Within r2SCAN meta-GGA, a nearest-neighbor F_O–F_O pair in α-aluminum oxide (q = -2) (remark: such values missed their lab check, which had only other elements) is found to have an Al 2p binding energy shift relative to defect-free bulk in the initial-state approximation (single atom 3.7 Å from the defect centre) of -1.79 eV and an Al 2p binding energy shift relative to defect-free bulk in the initial-state approximation (single atom 4.1 Å from the defect centre) of -1.27 eV.